Q: What does r2SCAN+rVV10 give for Cl_O in La₂OS₂ [Ibam] (1 in 6)?
A: The calculated widest gap near the Fermi level is 1.413 eV and the calculated gap between filled and empty levels is 0.000 eV.